First-principles data

With PBEsol on HSE06 geometries, we obtain for a Ga substitutional on Al (Ga(Al)) in α-Al2O3 (spin-1/2 center with charge +1 and roughly C1 symmetry) a net spin on all the Al atoms of -0.01 electrons, a net spin on all the Ga atoms of 0.00 electrons and a net spin on all the O atoms of 1.00 electrons.
With r2SCAN on HSE06 geometries, we obtain for Al on Si's site next to interstitial Cu in alpha-quartz SiO2 [P3221] (charge +1, spin 1/2, about C1 symmetry) a net spin on all the Al atoms of 0.00 electrons, a net spin on all the Cu atoms of 0.68 electrons, a net spin on all the O atoms of 0.31 electrons and a net spin on all the Si atoms of 0.00 electrons.
With HSE06, we obtain for a N-on-Al antisite (N(Al)) in AlN (-1 charge state, S = 1/2, symmetry close to Cs) a net spin on all the Al atoms of 0.07 electrons and a net spin on all the N atoms of 0.92 electrons.
Calculations on an Al–O defect pair (Al(Zn)–O(i)) in monoclinic InGaZnO4 [P2/m, No. 10] (row-wise ordering of Ga and Zn, pseudo-C1 defect with charge q = 0 and electron spin S = 1/2) with HSE06 (remark: this charge is never the stable one) yield a net spin on all the Al atoms of -0.01 electrons, a net spin on all the Ga atoms of 0.00 electrons, a net spin on all the In atoms of 0.00 electrons, a net spin on all the O atoms of 1.00 electrons and a net spin on all the Zn atoms of 0.01 electrons.
Calculations on Al on Si's site next to interstitial Ni in diamond cubic Si [Fd-3m] (charge 0, spin 1/2, about Cs symmetry) with DD-PBE0 on HSE06 geometries yield a net spin on all the Al atoms of 0.10 electrons, a net spin on all the Ni atoms of 0.26 electrons and a net spin on all the Si atoms of 0.64 electrons.
With DD-PBE0 on HSE06 geometries, we obtain for Al on Hf's site in monoclinic HfO2 [P21/c] (charge +1, spin 1, about C1 symmetry) (remark: a lower, rearranged state exists) a net spin on all the Al atoms of -0.01 electrons, a net spin on all the Hf atoms of -0.06 electrons and a net spin on all the O atoms of 2.07 electrons.
With PBEsol on HSE06 geometries, we obtain for Al on La's site in hexagonal La2O3 [P-3m1] (charge +1, spin 1/2, about Cs symmetry) a net spin on all the Al atoms of 0.00 electrons, a net spin on all the La atoms of -0.01 electrons and a net spin on all the O atoms of 1.01 electrons.